Experiment gives unstrained Fe3Al (Fm-3m) a saturation moment per atom of 1.3 μB. At the DFT (LDA) level, triiron aluminide (Fe3Al) (Fm-3m, no. 225) (+2.4% isotropic strain within the (111) plane) shows a total magnetic moment per atom of 1.5 μ_B/atom.